Compound & System & Method & Height of Pt above the clean surface's top atoms [Å] & Displacement of Pt from the lattice site [Å] & Distance from Pt to the nearest Si [Å] & Distance from Pt to the nearest Ni [Å] & Bader charge of Pt [e] & Largest displacement of a host atom [Å] \\
\hline
substitutional Pt at the Ni site 0.1 Å below the Ni/Si-terminated NiSi(010) surface & axes chosen so that b < a < c & rev-vdW-DF2 & 0.08 & 0.18 & 2.36 & 2.70 & -1.14 & 0.21 \\